Simulation summary

## monoclinic (P21/c) HfO2 with Mg on 6.25% of the cation sites and Nb on 12.5% of the cation sites, stress-free, one quasi-random Hf26Nb4Mg2O64 cell
r2SCAN+rVV10 results
mean Bader charge of Nb: 2.87 e
mean Bader charge of Hf: 2.72 e
mean Bader charge of Mg: 1.78 e
mean Bader charge of O: -1.34 e

## bare Cu(111), reaction NH2* → NH* + H* (ligand's decomposition on a metal; following NH3 → NH2* + H), 0.88 nm² cell
r2SCAN+rVV10 results
N-H distance at the transition state (a bond that the reaction breaks): 1.60 Å
lower bound on the transition state's imaginary frequency: 1132 cm-1

## clean TiN(100), Cl atom (bonded to Ti of the surface) of reacted SiMeCl3 (split into CH3Cl2Si (on Ti) and Cl (on Ti)), coverage 0.86 × 10¹⁴ cm⁻²
r2SCAN ΔSCF on r2SCAN+rVV10 geometries results
remark: not checked against measurements; other products may be lower
core-level Cl 2p3/2 binding-energy shift (relative to Cl bonded to Si in gaseous SiMeCl3, after adding the adsorbate-free surface's work function): -5.49 eV
initial-state part of the Cl 2p3/2 shift (relative to Cl bonded to Si in gaseous SiMeCl3, after adding the adsorbate-free surface's work function): -2.97 eV
final-state (screening) part of the Cl 2p3/2 shift (relative to Cl bonded to Si in gaseous SiMeCl3, after adding the adsorbate-free surface's work function): -2.52 eV

## Cl on O's site in a stack of amorphous HfO2 between Ru(0001) electrodes, 8.6 Å from the electrode's outer plane at interface 1, in the amorphous HfO2, at a site bonded to 3 Hf, 10.5×10¹³ per cm²
LAK results
remark: one site in one model
number of Bader electrons that the electrode gains from the defect: 0.42
Bader charge of the Cl atom: -0.75 e

## a-SiO2 terminated by OH at an areal density of 4.1 nm⁻², band of the bend of CH bonded to two C and Ru (mixed with the C-C stretch of CH bonded to two C and Ru; the highest in wavenumber of 3 such; 2 modes per cell) at the reacting site before the step O-H* + O-Ru(EtCp)* → (O)2Ru* + EtCpH (earlier: Ru(EtCp)(dmpd) binds at O-H and loses dmpd as Hdmpd; dmpd = 2,4-dimethylpentadienyl), A_cell = 1.5 nm²
DFT (PBEsol) results
remark: not checked against measurements; one small patch, and a learned potential made the glass
infrared intensity (per cell, field normal to the surface): 0.8 km/mol

## W2C [P-31m], Zn migration by the vacancy mechanism, on W's site, paired with a vacancy of W, rich limits set by the pure elements or spontaneous vacancies, ignoring other compounds
DFT (r2SCAN) results
remark: this method missed its lab check; diffusion in real samples may be far faster
activation energy of diffusion with equilibrium vacancies (W-rich): 4.14 eV
activation energy of diffusion with equilibrium vacancies (C-rich): 4.10 eV

## diamond-cubic Ge [Fd-3m, no. 227], N–C defect pair (N_Ge–C_Ge), at the measured lattice, charge -2, spin 1/2, about C1 symmetry, nucleus: Ge with 3 Ge at 2.49 to 2.53 Å, with the most spin
PBEsol on HSE06 geometries results
remark: probably depends on the cell's size; the isotropic part lacks core polarization
isotropic ⁷³Ge hyperfine coupling a: -128 MHz
axial ⁷³Ge hyperfine coupling b (A∥ = a + 2b): -4.80 MHz

## XeF2 adsorption on clean P4_2/mnm TiO2(110), associative (non-dissociative) adsorption at 0.87 nm⁻²
rev-vdW-DF2//r2SCAN+rVV10 results
remark: not checked against measurements; depends on the slab's thickness; at best metastable, as a reacted form is lower in r2SCAN+rVV10
adsorption energy (negative if bound): -0.76 eV